r²SCAN molecular dynamics run on oxygen-modified germanium (100) (starting surface: clean, p(2×2) asymmetric dimers, amount added: 1.6 atoms/nm²), recoil ejection of O from the surface, 7.325 eV primary knock-on atom O, 0.10 Å deeper than the outermost atom, 2 O–Ge bonds to the slab, directed along the normal toward vacuum, 1.28 nm² cell, 0 K, one simulation finished: restoring force F acting on the recoiling O atom at 5.93 fs = 4.64 eV/Å, restoring force F acting on the recoiling O atom at 13.09 fs = 4.68 eV/Å, restoring force F acting on the recoiling O atom at 22.77 fs = 1.22 eV/Å, restoring force F acting on the recoiling O atom at 34.34 fs = 0.78 eV/Å, restoring force F acting on the recoiling O atom at 47.28 fs = 0.45 eV/Å, restoring force F acting on the recoiling O atom at 63.71 fs = 0.22 eV/Å
PBEsol on HSE06 geometries run on GaN, H–Li complex (H_{i}–Li_{Ga}), charge +1, spin 1, about Cs symmetry, nucleus: Li with 4 N at 1.91 to 2.25 Å, 1 H at 2.01 Å and 3 Ga at 2.55 to 2.59 Å, part of the defect, 2.05 Å from the atom with the most spin finished: isotropic hyperfine constant a(⁷Li) = -3.60 MHz, ⁷Li dipolar hyperfine coupling T (A∥ = a_iso + 2T) = 1.20 MHz, nuclear quadrupole coupling constant of lithium-7 = 0.19 MHz, Voronoi spin population of the atom = 0.039 electrons